First-principles data

When methanethiol adsorbed on bare Ru(0001) (1.01 nm² cell) is calculated with optB88-vdW//r²SCAN+rVV10 (remark: not checked against measurements), the molecular adsorption energy (negative if bound) is -1.47 eV. We ran r²SCAN on HSE06 geometries on a vacancy of Y in cubic Y2O3 [Ia-3] (charge 0, spin 1/2, on the Y site with 6 O at a mean 2.28 Å, about C2 symmetry, nucleus: Y with 6 O at 2.23 to 2.35 Å, 5.02 Å from the atom with the most spin, mean of 2 alike) and found that its net spin on the atom (in its Voronoi cell) is 0.001 electrons. When the reaction Ni(CH2CHCH2)(Cp)* + H* → Ni(CH2CHCH2)* + CpH* on Ni-terminated δ-Ni2Si(100) (axes b < a < c) is calculated with harmonic transition-state theory on optB88-vdW//rev-vdW-DF2 (remark: the same calculation in rev-vdW-DF2 missed its lab check on barriers), the log10 of the forward rate constant in s⁻¹ (200 °C, per site at unit coverages) is 5.6, the log10 of the forward rate constant in s⁻¹ (300 °C, per site at unit coverages) is 6.9, the log10 of the forward rate constant in s⁻¹ (400 °C, per site at unit coverages) is 7.7 and the log10 of the backward rate constant in s⁻¹ (300 °C, per site at unit coverages) is 3.4. We ran rev-vdW-DF2 on an ordered monolayer of the phosphonic acid C8H19O3P (R-PO(OH)2 → RPO3* + H2, R = octyl) on clean Co(0001) single-crystal surface (3.17 molecules per nm², 1 per cell) (remark: this kind of calculation missed its lab check; such tilts were far too large) and found that its tilt of the tails from the surface normal is 52 degrees. When the reaction Zr-O-H* + Hf(NMe2)4 → Zr-O-Hf(NMe2)3* + HNMe2 (next cycle's ligand exchange; following O-H* + ZrCl4 → O-ZrCl3* + HCl and then O-ZrCl3* + H2O → O-ZrCl2(OH)* + HCl and then O-ZrCl2(OH)* + H2O → O-ZrCl(OH)2* + HCl and then O-ZrCl(OH)2* + H2O → O-Zr(OH)3* + HCl; the grafted Zr is bonded to one O and one OH of the surface) on hydroxylated (101) surface of α-cristobalite SiO2, 4.9 OH nm⁻², all single silanols (1.63 nm² cell) is calculated with transition-state theory on HSE06-D3(BJ)//r²SCAN+rVV10 (remark: r2SCAN+rVV10 missed its lab check on barriers; a lower path may exist; the products lie above the transition state), the log10 of the rate constant of crossing the barrier in s⁻¹ (from the adsorbed state, 100 °C) is 11.1, the log10 of the rate constant of crossing the barrier in s⁻¹ (from the adsorbed state, 200 °C) is 11.4, the log10 of the rate constant of crossing the barrier in s⁻¹ (from the adsorbed state, 300 °C) is 11.6 and the log10 of the rate constant of crossing the barrier in s⁻¹ (from the adsorbed state, 400 °C) is 11.7. When the fourth transition state in the aqueous cleavage of the In-P bond of In(OH)2(H2O)-PH2 (a cluster model of InP) by acetic acid (3 further explicit waters, etchant at 1 mol/L, a path on which the metal first binds the new group; at this point: In-P breaks) is calculated with ωB97M-V/SMD//B3LYP-D4, the In-P Wiberg bond order (bond to the leaving group) is 0.09, the intrinsic atomic orbital charge on the central In is 1.56 e and the intrinsic atomic orbital charge on the leaving P is 0.07 e. We ran r2SCAN on an O atom (bonded to 4 In; 2.88 Å from the defect) at an O vacancy holding one H (charge +1; as H on metal; the missing O was bonded to 4 In; nearest metals In at 2.0 Å, In at 2.2 Å, In at 2.8 Å, In at 3.0 Å and In at 3.6 Å) in amorphous oxide of In and Zn in the atomic ratio 5:1 (remark: not checked against measurements; a learned potential made the glass; without the cell's charged background, about 0.2 eV higher per unit of positive charge; with the core hole its sign may differ) and found that its initial-state O 1s binding-energy shift (relative to its element's mean in the defect-free film) is 0.38 eV and its initial-state O 1s binding-energy shift (relative to the same atom without the defect) is -0.01 eV. We ran r²SCAN+rVV10 on GeH4 adsorbed on hydroxylated monoclinic HfO2(-111) with 2.3 × 10¹⁴ terminal and 2.3 × 10¹⁴ bridging OH per cm² (coverage 0.76 per nm², intact) and found that its shortest bond from adsorbate H to surface Hf is 2.36 Å and its largest change in Ge-H bond length on adsorption is 0.016 Å. When wurtzite Al0.67Sc0.33N with Hf on 18.8% of the cation sites and compensating vacancies on 6.25% of the cation sites (stress-free, one quasi-random Al20Sc16Hf9N48 cell) is calculated with r²SCAN+rVV10, the mean Born effective charge of Al (perpendicular to c) is 2.73 e, the mean Born effective charge of Al (along c) is 3.03 e, the mean Born effective charge of Sc (perpendicular to c) is 3.09 e, the mean Born effective charge of Sc (along c) is 3.68 e, the mean Born effective charge of Hf (perpendicular to c) is 3.80 e and the mean Born effective charge of Hf (along c) is 4.71 e. We ran ωB97M-V//ωB97X-D3(BJ) on the gas-phase dissociation SiH(NEt2)⁺ → Si(NEt2) + H⁺ (remark: not checked against measurements) and found that its dissociation energy at 0 K is 8.86 eV. When an O atom (bonded to 3 W at 2.21 to 2.40 Å and 2 Hf at 2.29 to 2.36 Å; 1.5 Å into the monoclinic HfO2(010) from the electrode's outer plane) in a stack of W(110)/monoclinic HfO2(010)/W(110) with an excess of 5.6 O atoms nm⁻² is calculated with r2SCAN (remark: one small model of the interface), the Bader charge of O (ground state) is -1.33 e and the gain of electrons on the atom with a core hole (in the bands within about 1 eV of the Fermi level) is 0.00. When dicarbonyl(methylcyclopentadienyl)(nitrosyl)molybdenum adsorbed on a full inhibitor layer of butanethiol (bound by BuSH → C4H9S* + ½ H2; 5.9 per nm²) on clean (110) facet of Mo (1.54 nm² cell, gas at 10 Pa) is calculated with transition-state theory on r²SCAN+rVV10 (remark: not checked against measurements; with estimated vibrations), the log10 of the equilibrium fractional coverage by the intact molecule, ignoring reactions (250 °C) is -10.5. When the reaction TiI4* + SiCl3* → TiI3* + SiCl3I* on Si-terminated C49-TiSi2(021) (axes a < c < b) is calculated with harmonic transition-state theory on RPBE//rev-vdW-DF2 (remark: close to its periodic image, so may depend on the cell's size; further bonds break past the saddle), the log10 of the backward rate constant in s⁻¹ (300 °C, per site at unit coverages) is 6.4. When interstitial F in Ru2Al3 [I4/mmm] is calculated with RPBE + defect scattering theory (remark: not checked against measurements), the residual resistivity in the dilute limit (averaged over directions) is 42.6 μΩ cm per at.%. When the N dopant at the O site of amorphous In-Zn-O with cation ratio In:Zn = 1:1 (Fermi level at the conduction band minimum, against ½N2 and ½O2) is calculated with HSE06 (remark: a learned potential made the glass; not checked against measurements, and a related check on crystals missed; a single hole may be bound too weakly), the standard deviation over sites of the formation energy (charge 0) is 0.26 eV. We ran binary-encounter-Bethe (BEB) theory on Hartree-Fock orbitals with an ωB97M-V threshold on gaseous MnO2 (name: manganese dioxide) (remark: not checked against measurements; its ionization threshold is unsure; Hartree-Fock's electronic state may differ from DFT's) and found that its electron-impact ionization rate coefficient (Maxwellian electrons, kT = 2 eV) is 5.4e-17 m³/s, its electron-impact ionization rate coefficient (Maxwellian electrons, kT = 3 eV) is 5.5e-16 m³/s, its electron-impact ionization rate coefficient (Maxwellian electrons, kT = 5 eV) is 4.4e-15 m³/s and its electron-impact ionization rate coefficient (Maxwellian electrons, kT = 10 eV) is 2.8e-14 m³/s. When the surface reaction cyclo[CH2CH2CH2CH2CH2CH2CHCH](ads) → cyclo[CH2CH2CH2CHCH2CH2CHCH](ads) + H(ads) on Rh(211) is calculated with RPBE//rev-vdW-DF2, the activation barrier from the adsorbed reactant is 1.09 eV and the energy of the transition state relative to the gas-phase reactant is 0.30 eV. We ran ωB97X-D3(BJ) on the bimolecular gas-phase exchange Rh(CH2CHCH2)(CO)2 + SiH2Cl2 → RhCl(CO)2 + SiH2ClCH2CHCH2 and found that its Rh-C distance (reacting bond in the first reactant) is 2.17 Å, its Rh-C Mayer bond order (reacting bond in the first reactant) is 1.51, its Hirshfeld charge on the Rh in the first reactant is 0.16 e, its Si-Cl distance (reacting bond in the second reactant) is 2.04 Å, its Si-Cl Mayer bond order (reacting bond in the second reactant) is 1.18 and its Hirshfeld charge on the Si in the second reactant is 0.35 e. When the third transition state in the aqueous cleavage of the Si-O bond of Si(OH)F2-OSi(OH)3 (a cluster model of SiO2) by acid hydrolysis with H3O⁺ (3 further explicit waters, etchant at 1 mol/L, associative path; at this point: H transfer) is calculated with ωB97M-V/SMD//B3LYP-D4, the Si-O Wiberg bond order (bond to the leaving group) is 0.37, the intrinsic atomic orbital charge on the central Si is 2.00 e and the intrinsic atomic orbital charge on the leaving O is -0.87 e. When interstitial Ni in wurtzite AlN [P63mc] (neutral, 1e20 defects/cm³) is calculated with PBEsol (partly with r²SCAN force constants) + T-matrix and Boltzmann transport (remark: the same calculation in r2SCAN missed its lab check), the mean phonon-defect scattering rate (2 THz) is 1.1 ns⁻¹, the mean phonon-defect scattering rate (3 THz) is 10 ns⁻¹, the mean phonon-defect scattering rate (4 THz) is 130 ns⁻¹, the mean phonon-defect scattering rate (6 THz) is 77 ns⁻¹, the mean phonon-defect scattering rate (8 THz) is 100 ns⁻¹ and the mean phonon-defect scattering rate (12 THz) is 95 ns⁻¹. When PtPb3Bi [P42/mnm] (r2SCAN structure) is calculated with r²SCAN with spin–orbit coupling + Boltzmann transport with a constant mean free path (remark: not checked against measurements; without dispersion, so weakly bound layers or chains may lie too far apart), the transverse orbital magnetoresistance Δρ/ρ (averaged over three axes, with field times mean free path at 100 T nm) is 4.2 %, the transverse orbital magnetoresistance Δρ/ρ (averaged over three axes, with field times mean free path at 1000 T nm) is 84 %, the longitudinal orbital magnetoresistance Δρ/ρ (averaged over three axes, with field times mean free path at 100 T nm) is 1.7 % and the longitudinal orbital magnetoresistance Δρ/ρ (averaged over three axes, with field times mean free path at 1000 T nm) is 23 %. We ran r²SCAN on r²SCAN+rVV10 geometries on a substrate-free Hf0.5Zr0.5O2 film 6 cation layers thick, cut parallel to the (001) plane of the tetragonal P42/nmc crystal (indexed on a 3.6 × 3.6 × 5.2 Å cell, Hf and Zr in alternate planes, with 1 HCl taken up on each face per 26 Å² cell) (remark: not checked against measurements; the film left that phase as it relaxed, and what it became depends on the search) and found that its excess energy per surface area (mean of both faces, relative to the crystal and free HCl at 0 K) is 0.225 J/m², its energy relative to the bulk monoclinic (P21/c) phase and free HCl at 0 K is 173.6 meV per cation and its energy change from the bare film (per HCl taken up, negative if favorable) is -1.923 eV. We ran harmonic transition-state theory on r²SCAN+rVV10//rev-vdW-DF2 on CH2N(ads) → HCN(ads) + H(ads) on Si-terminated PtSi(011) (axes b < a < c) (remark: the same calculation in rev-vdW-DF2 missed its lab check on barriers) and found that its log10 of the forward rate constant in s⁻¹ (200 °C) is 2.6, its log10 of the forward rate constant in s⁻¹ (300 °C) is 4.4, its log10 of the forward rate constant in s⁻¹ (400 °C) is 5.7 and its log10 of the backward rate constant in s⁻¹ (300 °C, per site at unit coverages) is 4.7. When gaseous SiF2(NH3) (name: amminedifluorosilicon) is calculated with ωB97M-V//ωB97X-D3(BJ), the Si 3s share of the orbital emptied by vertical ionization is 45 %, the Si 3p share of the orbital emptied by vertical ionization is 28 %, the F 2p share of the orbital emptied by vertical ionization is 15 %, the N 2p share of the orbital emptied by vertical ionization is 6 % and the root-mean-square radius of the orbital emptied by vertical ionization is 1.6 Å.